Simulation summary

tetragonal Sc<sub>2</sub>TaPd<sub>9</sub> (P4/mmm) / r2SCAN / adhesion energy per unit area on MgO(001) from r2SCAN DFT 1.22 J/m^2
orthorhombic Mg<sub>5</sub>In<sub>3</sub> (Fmmm) / r2SCAN / adhesion energy per unit area on MgO(001) from r2SCAN DFT 0.28 J/m^2 / γ<sub>int</sub> with MgO(001) (r²SCAN) 1.35 J/m^2 / r2SCAN wetting ratio W<sub>a</sub>/W<sub>c</sub> on MgO(001) substrates 0.26
SrInGe (P4/nmm), partner: MgO(001), face: (0 0 1) / r2SCAN / adhesion energy per unit area on MgO(001) from r2SCAN DFT 0.21 J/m^2 / r2SCAN wetting ratio W<sub>a</sub>/W<sub>c</sub> on MgO(001) substrates 0.23 / γ<sub>int</sub> with MgO(001) (r²SCAN) 1.35 J/m^2
orthorhombic MoCoB (Pnma) / r2SCAN / adhesion energy per unit area on MgO(001) from r2SCAN DFT 1.17 J/m^2 / γ<sub>int</sub> with MgO(001) (r²SCAN) 3.72 J/m^2 / r2SCAN wetting ratio W<sub>a</sub>/W<sub>c</sub> on MgO(001) substrates 0.15